Computed values

formula & symmetry & method & atomic volume [Å³/atom] \\
\hline
cadmium gallium aluminum telluride CdGaAlTe$_{4}$ & C222$_{1}$, #20 & r2SCAN+rVV10 & 33.0 \\
chromium titanium oxide CrTi$_{3}$O$_{6}$ & P1, #1 & r2SCAN+U & 10.5 \\
lithium rhenium nitride Li$_{5}$ReN$_{4}$ & Pmmn, #59 & DFT (PBE) & 10.9 \\
PbSe$_{2}$O$_{6}$ & P$\bar{3}$, #147 & r2SCAN+rVV10 & 15.1 \\